Relaxed structures from a DFT study of a free-standing 1.1 nm thick (111) film of OsSi (Pm-3m); 13 atomic layers, both faces Si-terminated

They can include metastable forms, forms that only their symmetry keeps from distorting, and reference structures, such as a clean host or a free molecule. Many lattices were held, and may come from another functional.

A film (6 Os and 7 Si atoms), relaxed in PBEsol:
13
Lattice="4.1573 0 0 2.0786 3.6003 0 0 0 25.2" pbc="T T F"
Si 0 0 7.594
Os 2.079 1.2 8.454
Si 4.157 2.4 9.074
Os 0 0 10.107
Si 2.079 1.2 10.9
Os 4.157 2.4 11.752
Si 0 0 12.6
Os 2.079 1.2 13.448
Si 4.157 2.4 14.3
Os 0 0 15.093
Si 2.079 1.2 16.126
Os 4.157 2.4 16.746
Si 0 0 17.606

A film (6 Os and 7 Si atoms), relaxed in r2SCAN:
13
Lattice="4.1573 0 0 2.0786 3.6003 0 0 0 25.2" pbc="T T F"
Si 0 0 7.583
Os 2.079 1.2 8.441
Si 4.157 2.4 9.089
Os 0 0 10.098
Si 2.079 1.2 10.892
Os 4.157 2.4 11.756
Si 0 0 12.6
Os 2.079 1.2 13.444
Si 4.157 2.4 14.308
Os 0 0 15.102
Si 2.079 1.2 16.111
Os 4.157 2.4 16.759
Si 0 0 17.617
